[DFT-HSE06] monoclinic ZrO2 (space group P21/c), Nb on Zr's site next to Si on Zr's site, charge -1, spin 1, about C1 symmetry, nucleus: Si with 4 O at 1.65 to 1.69 Å, part of the defect, 3.6 Å from the atom with the most spin: Voronoi spin population of the atom = 0.008 electrons, atomic s spin population ρs (PAW sphere) = 0.002 electrons, local p-channel spin population (PAW-sphere projection) = 0.003 electrons, d-orbital spin population in the atom's PAW sphere = 0.001 electrons
[PBEsol on HSE06 geometries] diamond cubic Si (space group Fd-3m), Au on Si's site next to Bi on Si's site, charge +1, spin 3/2, about C3v symmetry, nucleus: Si with 3 Si at 2.34 Å and 1 Bi at 2.62 Å, 4.41 Å from the atom with the most spin, mean of 3 alike (remark: the ground state is unsure; not a gapped ground state in this method): Voronoi spin population of the atom = 0.057 electrons